First-principles data

Q: What does band alignment in G0W0 (on r2SCAN's bands) give for a (0001)-oriented Nb3SeI3Br4 surface [P3m1, No. 156] (remark: from the mean of two unlike faces)?
A: The IP (G0W0) is 6.10 eV and the G0W0 electron affinity of the most stable surface is 4.67 eV.

Task: estimate the band alignment in G0W0 (on r2SCAN's bands) result for a (100)-oriented Al2Ge2O7 surface [P2_1/c, No. 14].
Answer: IP (G0W0) 10.83 eV and G0W0 electron affinity of the most stable surface 4.07 eV